Task: estimate the HISS result for an interfacial N dangling bond backed by two Ga and one Al, with F added, in SiO2 on the polar faces of Al0.25Ga0.75N (1.1 Å deep in Al0.25Ga0.75N, interface 2, N-face (000-1) Al0.25Ga0.75N/SiO2) (remark: one site in one model; the site was built around H, so may be tight; a lower structure may be missing; not checked against measurements).
Answer: fluorine binding energy (positive when bound, relative to the free atom) for a charge-conserving reaction at q = 0 2.05 eV, energy released on binding a free F atom when EF lies at the top of the Al0.25Ga0.75N valence band 2.05 eV and F binding energy relative to the gas-phase atom (positive when bound, EF midway between the VBM and CBM of Al0.25Ga0.75N) 1.95 eV

Q: What does HSE06 give for an N dangling bond (backed by three Ga) with added F near the interface of Al2SiO5 on GaN(0001) (1.2 Å into the GaN from interface 2, the N face, (000-1), of GaN against Al2SiO5) (remark: one site in one model; the site was built around H, so may be tight; a lower structure may be missing; the passivant doesn't stay bonded at the defect; the defect moves or rebonds away from this site; its depth differs with its charge; not checked against measurements)?
A: The fluorine binding energy (positive when bound, relative to the free atom) for a charge-conserving reaction at q = -1 is 3.69 eV, the F binding energy relative to the gas-phase atom (positive when bound, EF midway between the VBM and CBM of GaN) is 3.69 eV and the F binding energy Eb (free-atom reference, positive if bound, EF at the GaN CBM) is 5.03 eV.

Task: estimate the HSE06 result for an O dangling bond (backed by one Si) with added F near the interface of SiO2 on Si(001) (model 3) (5.4 Å into the amorphous SiO2 from interface 1) (remark: one site in one model; the site was built around H, so may be tight; a lower structure may be missing; the passivant doesn't stay bonded at the defect; the defect moves or rebonds away from this site; not checked against measurements).
Answer: fluorine binding energy (positive when bound, relative to the free atom) for a charge-conserving reaction at q = -1 2.34 eV, Eb vs. free F atom (EF = EV of Si, positive if bound) 2.34 eV, Eb vs. free F atom (EF at Si midgap, positive if bound) 2.34 eV and F binding energy with respect to the isolated atom, Fermi energy at the conduction-band edge of Si (positive if binding is favourable) 2.34 eV

Task: estimate the HISS result for an arsenic dangling bond with three Ga neighbours plus an added F atom, near the interface of a HfO2 on GaAs(110) stack (0.9 Å into GaAs from interface 1 (top (110) face of GaAs, in contact with HfO2)) (remark: one site in one model; the site was built around H, so may be tight; a lower structure may be missing; the passivant doesn't stay bonded at the defect; the defect moves or rebonds away from this site; not checked against measurements).
Answer: fluorine binding energy (positive when bound, relative to the free atom) for a charge-conserving reaction at q = -1 3.93 eV, energy released on binding a free F atom when EF lies at the top of the GaAs valence band 4.00 eV, F binding energy relative to the gas-phase atom (positive when bound, EF midway between the VBM and CBM of GaAs) 4.81 eV and F binding energy Eb (free-atom reference, positive if bound, EF at the GaAs CBM) 5.62 eV

Task: estimate the HSE06 result for an O vacancy with added F near the interface of SiO2 on relaxed Si0.25Ge0.75(001) (0.0 Å into the amorphous SiO2 from interface 1) (remark: one site in one model; not checked against measurements).
Answer: energy released on binding a free F atom when EF lies at the top of the Si0.25Ge0.75 valence band 4.13 eV

Task: estimate the HISS result for an N vacancy plus F close to the interface between Si3N4 and a polar face of Al0.25Ga0.75N (within Al0.25Ga0.75N at 3.9 Å from interface 1, formed by Si3N4 and the metal-polar (0001) surface of Al0.25Ga0.75N) (remark: one site in one model; not checked against measurements).
Answer: fluorine binding energy (positive when bound, relative to the free atom) for a charge-conserving reaction at q = +2 6.48 eV, fluorine binding energy (positive when bound, relative to the free atom) for a charge-conserving reaction at q = +1 4.16 eV, fluorine binding energy (positive when bound, relative to the free atom) for a charge-conserving reaction at q = 0 4.74 eV, energy released on binding a free F atom when EF lies at the top of the Al0.25Ga0.75N valence band 5.38 eV, F binding energy relative to the gas-phase atom (positive when bound, EF midway between the VBM and CBM of Al0.25Ga0.75N) 5.20 eV and F binding energy Eb (free-atom reference, positive if bound, EF at the Al0.25Ga0.75N CBM) 3.97 eV

Task: estimate the HSE06 result for substitutional nitrogen (N_O) with additional fluorine near the a-SiO2/a-InGaZnO4 heterointerface (3.0 Å deep in a-InGaZnO4, measured from interface 1) (remark: one site in one model; includes a wider rearrangement of the stack; an unsure charge correction; its depth differs with its charge; not checked against measurements).
Answer: fluorine binding energy (positive when bound, relative to the free atom) for a charge-conserving reaction at q = +6 3.33 eV, fluorine binding energy (positive when bound, relative to the free atom) for a charge-conserving reaction at q = +5 0.55 eV, fluorine binding energy (positive when bound, relative to the free atom) for a charge-conserving reaction at q = +4 4.97 eV, fluorine binding energy (positive when bound, relative to the free atom) for a charge-conserving reaction at q = +3 3.78 eV, fluorine binding energy (positive when bound, relative to the free atom) for a charge-conserving reaction at q = +2 4.43 eV and Eb(F) at EF = EV of a-InGaZnO4 (vs. free F atom, Eb > 0 means bound) 1.59 eV

Task: estimate the HSE06 result for (V_O + F) near the interface of GaN(0001) with overlying Al2O3 (interface 2, GaN (000-1) (N face)/amorphous Al2O3, d = 1.1 Å into the Al2O3) (remark: one site in one model; a nearby site is lower; a lower state of another sort isn't counted; a lower structure may be missing; not checked against measurements).
Answer: energy released on binding a free F atom when EF lies at the top of the GaN valence band 5.66 eV

Task: estimate the HISS result for a Ga dangling bond (backed by three N) with added F near the interface of Si3N4 on GaN(1-100) (0.6 Å into the GaN from interface 1) (remark: one site in one model; the site was built around H, so may be tight; a lower structure may be missing; the passivant also bonds to other atoms; not checked against measurements).
Answer: fluorine binding energy (positive when bound, relative to the free atom) for a charge-conserving reaction at q = 0 5.20 eV, F binding energy relative to the gas-phase atom (positive when bound, EF midway between the VBM and CBM of GaN) 3.76 eV and F binding energy Eb (free-atom reference, positive if bound, EF at the GaN CBM) 5.20 eV

Q: What does HSE06 give for a near-interface V_O–F defect in the m-HfO2(001)/a-SiO2 stack (2.0 Å deep in a-SiO2, measured from interface 1) (remark: one site in one model; a nearby site is lower; a lower state of another sort isn't counted; the passivant doesn't stay bonded at the defect; not checked against measurements)?
A: The fluorine binding energy (positive when bound, relative to the free atom) for a charge-conserving reaction at q = 0 is 5.30 eV.

Q: What does HSE06 give for a Si dangling bond (backed by two Si and one Ge) with added F near the interface of nitrided SiO2 on Si0.75Ge0.25(110) strained to Si (1.0 Å into the Si0.75Ge0.25 from interface 2) (remark: one site in one model; the site was built around H, so may be tight; a lower structure may be missing; not checked against measurements)?
A: The fluorine binding energy (positive when bound, relative to the free atom) for a charge-conserving reaction at q = 0 is 5.60 eV, the energy released on binding a free F atom when EF lies at the top of the Si0.75Ge0.25 valence band is 5.60 eV, the F binding energy relative to the gas-phase atom (positive when bound, EF midway between the VBM and CBM of Si0.75Ge0.25) is 5.60 eV and the F binding energy Eb (free-atom reference, positive if bound, EF at the Si0.75Ge0.25 CBM) is 5.35 eV.

Task: estimate the HISS result for an O vacancy with added F near the interface of SiO2 on 4H-SiC(11-20) (0.6 Å into the amorphous SiO2 from interface 1) (remark: one site in one model; not checked against measurements).
Answer: fluorine binding energy (positive when bound, relative to the free atom) for a charge-conserving reaction at q = +1 6.39 eV, fluorine binding energy (positive when bound, relative to the free atom) for a charge-conserving reaction at q = 0 3.39 eV, Eb(F) (free-atom reference, EF = EV of 4H-SiC, positive if bound) 6.07 eV, binding energy with respect to free atomic fluorine for a mid-gap Fermi level in 4H-SiC (positive means favourable) 4.89 eV and binding energy with respect to free atomic fluorine for a Fermi level at the 4H-SiC conduction-band edge (positive means favourable) 4.85 eV

Q: What does HSE06 give for Al on In's site with added F near the interface of amorphous HfO2 on amorphous In2O3 (0.3 Å into the amorphous In2O3 from interface 1) (remark: one site in one model; its depth differs with its charge; not checked against measurements)?
A: The fluorine binding energy (positive when bound, relative to the free atom) for a charge-conserving reaction at q = 0 is 1.86 eV.

Q: What does HSE06 give for an O vacancy with added F near the interface of amorphous HfO2 on amorphous Al2O3 (0.9 Å into the amorphous HfO2 from interface 1) (remark: one site in one model; the defect moves or rebonds away from this site; a lower structure may be missing; not checked against measurements)?
A: The Eb(F) at EF = EV of a-HfO2 (vs. free F atom, Eb > 0 means bound) is 2.18 eV and the energy released on binding a free F atom, with the Fermi level at mid-gap of amorphous HfO2 is 4.96 eV.

Task: estimate the r2SCAN result for regular Si-Si bond + F, near the SiO2/Si0.5Ge0.5(001) interface (Si0.5Ge0.5 relaxed) (located in Si0.5Ge0.5, interface 2 at a distance of 0.7 Å) (remark: one site in one model; the passivant doesn't stay bonded at the defect; not checked against measurements).
Answer: F binding energy relative to the gas-phase atom (positive when bound, EF midway between the VBM and CBM of Si0.5Ge0.5) 3.99 eV and F binding energy Eb (free-atom reference, positive if bound, EF at the Si0.5Ge0.5 CBM) 4.29 eV

Task: estimate the r2SCAN result for a Si dangling bond (backed by two Si and one O) with added F near the interface of HfSiO4 on Si(001) (0.6 Å into the Si from interface 2, the lower (001) face of Si against HfSiO4) (remark: one site in one model; the site was built around H, so may be tight; a lower structure may be missing; not checked against measurements).
Answer: fluorine binding energy (positive when bound, relative to the free atom) for a charge-conserving reaction at q = 0 6.10 eV, Eb vs. free F atom (EF = EV of Si, positive if bound) 6.01 eV, Eb vs. free F atom (EF at Si midgap, positive if bound) 6.10 eV and F binding energy with respect to the isolated atom, Fermi energy at the conduction-band edge of Si (positive if binding is favourable) 6.10 eV